Calculated properties

crystal	space group	functional	result
SrSi2O5	Cmce	r2SCAN meta-GGA	temperature coefficient of the band gap at 300 K -0.88 meV/K; zero-point renormalisation (ZPR) of Eg -738 meV; band gap renormalization at 300 K -881 meV; Eg(300 K) − Eg(0 K) -143 meV; mean ε∞ 3.20
In2AsP	#122	r2SCAN meta-GGA	explicit (electron-phonon) part of the temperature derivative of the energy gap at 300 K -0.21 meV/K; zero-point vibrational correction to the bandgap without lattice expansion -32 meV; phonon-induced band gap shift at 300 K (fixed lattice, including zero-point motion) -81 meV
olivine-type calcium thiosilicate	-	r2SCAN meta-GGA	temperature coefficient of the band gap at 300 K -0.72 meV/K; zero-point renormalisation (ZPR) of Eg -259 meV; band gap renormalization at 300 K -390 meV; Eg(300 K) − Eg(0 K) -131 meV; mean ε∞ 4.10
GeSiO4	#82	r2SCAN meta-GGA	thermal expansion contribution to the band gap temperature coefficient at 300 K -0.04 meV/K; implicit (lattice dilation) part of the zero-point bandgap correction -18 meV; lattice-expansion term of the band-gap renormalisation at 300 K -22 meV
low-barium disilicate	-	r2SCAN meta-GGA	explicit (electron-phonon) part of the temperature derivative of the energy gap at 300 K -1.39 meV/K; zero-point vibrational correction to the bandgap without lattice expansion -662 meV; phonon-induced band gap shift at 300 K (fixed lattice, including zero-point motion) -935 meV
BaSb2O6 (barium antimonate)	#162	r2SCAN meta-GGA	thermal expansion contribution to the band gap temperature coefficient at 300 K -0.12 meV/K; implicit (lattice dilation) part of the zero-point bandgap correction -49 meV; lattice-expansion term of the band-gap renormalisation at 300 K -68 meV
magnesium cadmium telluride (Mg3CdTe4)	#115	r2SCAN meta-GGA	explicit (electron-phonon) part of the temperature derivative of the energy gap at 300 K -0.66 meV/K; zero-point vibrational correction to the bandgap without lattice expansion -83 meV; phonon-induced band gap shift at 300 K (fixed lattice, including zero-point motion) -239 meV
orthorhombic inverse perovskite Sr3SiO	-	r2SCAN meta-GGA	thermal expansion contribution to the band gap temperature coefficient at 300 K 0.08 meV/K; implicit (lattice dilation) part of the zero-point bandgap correction 12 meV; lattice-expansion term of the band-gap renormalisation at 300 K 33 meV
cadmium zinc telluride (CdZn3Te4)	#215	r2SCAN meta-GGA	explicit (electron-phonon) part of the temperature derivative of the energy gap at 300 K -0.27 meV/K; zero-point vibrational correction to the bandgap without lattice expansion -36 meV; phonon-induced band gap shift at 300 K (fixed lattice, including zero-point motion) -100 meV
half-Heusler TiRhSb	F-43m	r2SCAN meta-GGA	thermal expansion contribution to the band gap temperature coefficient at 300 K -0.02 meV/K; implicit (lattice dilation) part of the zero-point bandgap correction -2 meV; lattice-expansion term of the band-gap renormalisation at 300 K -5 meV
sinoite (disilicon dinitride oxide)	-	r2SCAN meta-GGA	explicit (electron-phonon) part of the temperature derivative of the energy gap at 300 K -0.59 meV/K; zero-point vibrational correction to the bandgap without lattice expansion -544 meV; phonon-induced band gap shift at 300 K (fixed lattice, including zero-point motion) -639 meV
zinc scandium rhodium oxide (ZnScRhO4)	#74	r2SCAN meta-GGA	explicit (electron-phonon) part of the temperature derivative of the energy gap at 300 K -0.36 meV/K; zero-point vibrational correction to the bandgap without lattice expansion -276 meV; phonon-induced band gap shift at 300 K (fixed lattice, including zero-point motion) -324 meV